DFT (PBEsol) predicts that NiAgCu$_2$ (space group #119) has a formation energy of 0.13 eV per atom.
EAM (force field) gives a (111)-oriented surface of W (tungsten) (5.5 Å slab) a γ$_{surf}$ of 2.94 J/m². In experiments on W (bcc, Im-3m), the mean surface energy is 2.8 J/m².
DFT (PBEsol) gives rock-salt hafnium mononitride an a of 4.490 Å. Experiment gives it a = 4.52 Å (fcc).
DFT (PBEsol) predicts that a Sn-on-Si substitution (Sn$_\text{Si}$) (site 2 of 3) in Ge$_3$Si$_3$N$_8$ (space group #6) (sublattice concentration 1/6) has a substitution energy E$_{sub}$ of 3.94 eV.